With optB88-vdW//rev-vdW-DF2, we obtain for the elementary step SiHOH* + * → OH* + SiH* on Ru(0001) (remark: not checked against measurements; a bond is so stretched that an adsorbate may be little more than its pieces) a reaction energy relative to isolated adsorbed species, without coadsorbate interactions of 0.82 eV.